PBEsol gives Sr2TiSnO6 (I4/m) a theoretical direct band gap of 3.122 eV.

WC predicts that a neutral Sn vacancy defect (Vac_Sn) in Sn2GeSiO8 (Cmmm) (24-atom cell) (remark: doubtful: the moment doesn't fit the electron count, so bands are partly filled on this k-mesh) has a total magnetic moment per cell of 1.023 Bohr magnetons and a maximum atom-resolved spin moment of 0.306 Bohr magnetons.

r²SCAN gives a (010) slab of TaW (P2/m) (6.8 Å film) a theoretical band gap Eg of 0.00 eV.

r2SCAN+D3(BJ) predicts that a nanosheet of BiSbS2I2 (Pmn21) (2 layers) has a theoretical band gap Eg of 1.96 eV.

revPBE gives a (110) slab of MgAg (Pm-3m) (4.6 Å film) a workfunction of 3.46 eV.

r²SCAN predicts that Zn2BiSbN4 (I-4m2) has a density of states within about 0.4 eV of the Fermi energy of 0.168 states/eV per atom.

r²SCAN gives Cd2HgS3 (P3m1) an incompressibility of 60 GPa.

LDA gives a (11-20) slab of ordered In0.5Ga0.5Sb (P3m1) (6.8 Å film) a theoretical band gap Eg of 0.55 eV. When bulk In0.5Ga0.5Sb (alloy, F-43m) is measured, the band gap is 0.34 eV.

PBE gives a (001) slab of orthorhombic barium iodide (Pnma) (16.3 Å film) an E_surf of 0.10 J m-2.

r2SCAN+D3(BJ) predicts that a sheet of rhombohedral Bi2Se3 (R-3m) (1 layer) has an ionisation energy of 6.19 eV.

LDA gives In2GaAs3 (P3m1) a volume of 25.6 A^3/atom.

PBEsol predicts that Ti3MoN2 (Imm2) has a formation energy per atom of -1.20 eV/atom.